Calculated properties

crystal & method & remark & result \\
\hline
ligand redistribution Si(CH$_3$)$_3$(OCH$_3$)(g) + Al(CH$_3$)$_3$(g) → Si(CH$_3$)$_4$(g) + Al(CH$_3$O)(CH$_3$)$_2$(g) & transition-state theory with Eckart tunneling on ωB97M-V//ωB97X-D3(BJ) & not checked against measurements & log10 of the reaction efficiency k/k$_{coll}$ at 100 °C in the high-pressure limit -14.2; log10 of the reaction efficiency k/k$_{coll}$ at 200 °C in the high-pressure limit -12.7; log10 of the reaction efficiency k/k$_{coll}$ at 300 °C in the high-pressure limit -11.7; log10 of the reaction efficiency k/k$_{coll}$ at 400 °C in the high-pressure limit -11.0 \\
reaction CN* → C* + N* on Al/Cu-terminated θ-CuAl2(101) & harmonic transition-state theory on rev-vdW-DF2 & this method missed its lab check on barriers; the saddle has no imaginary mode on a rigid slab; the surface itself rearranges & decadic logarithm of the forward rate coefficient in s⁻¹ at 200 °C -2.7; decadic logarithm of the forward rate coefficient in s⁻¹ at 300 °C -0.1; decadic logarithm of the forward rate coefficient in s⁻¹ at 400 °C 1.8 \\